DFT results

Crystal  System  Method  Remark  E_top − E_top(clean surface) for the proposed reaction path, both vs. gas phase [eV]
BH₃* dissociation into BH₂* + H* on the Ir(111) surface at an acac coverage of 3.1 nm⁻²  1.61 nm² cell, acac: acetylacetonate  RPBE//rev-vdW-DF2  the layer has a lower arrangement that the search missed; the search may have missed a lower arrangement of the layer; no saddle was found on the path; the clean surface's cell may differ in width; the clean surface's value is doubtful; further bonds break past the saddle; the top lies below the separated reactants or products  0.55